Computed values

Crystal & Space group & Theory & Result \\
\hline
TiRh & Cmmm & r2SCAN & average atomic basin volume of titanium from Bader analysis 9.6 Å^3; average atomic basin volume of rhodium from Bader analysis 19.8 Å^3 \\
In$_2$Mg$_4$N & I4$_1$/amd, no. 141 & r2SCAN & imaginary part of the interband dielectric function at 0.5 eV 9.1; imaginary part of the interband dielectric function at 0.75 eV 18; imaginary part of the interband dielectric function at 1 eV 24; imaginary part of the interband dielectric function at 1.25 eV 26; imaginary part of the interband dielectric function at 1.5 eV 27; imaginary part of the interband dielectric function at 2 eV 23 \\
C$_9$H$_{14}$N$_4$O$_3$ & Pc, no. 7 & r2SCAN+rVV10 & average atomic basin volume of carbon from Bader analysis 7.6 Å^3; average atomic basin volume of hydrogen from Bader analysis 6.0 Å^3; average atomic basin volume of oxygen from Bader analysis 15.5 Å^3; average atomic basin volume of nitrogen from Bader analysis 11.9 Å^3 \\
Al$_3$Cr$_4$Sc$_2$C$_3$ & C2/c, no. 15 & r2SCAN & (ρλ)_max (worst transport axis) 60.8 ×10⁻¹⁶ Ω m² \\